Simulation summary

| formula | space group | system | theory | remark | result |
|---|---|---|---|---|---|
| AlIn2AsSb2 | P3m1, No. 156 | (0001) biaxial strain, ε = +1.6% | PBE | doubtful | DOS near E_F (about ±0.2 eV) 0.053 states/eV per atom |
| TiMo3N4 | P-3m1 | - | RPBE | - | DOS near E_F (about ±0.2 eV) 0.404 states/eV per atom |
| ZrMg2GeO6 | R3, No. 146 | - | vdW-DF-cx | doubtful: it includes the strain energy of another functional's geometry | ΔE_f -2.8 eV atom⁻¹ |
| Al2Ni | I4/mmm, No. 139 | (001) biaxial strain, ε = -1% | LDA | - | theoretical energy band gap 0.0 eV |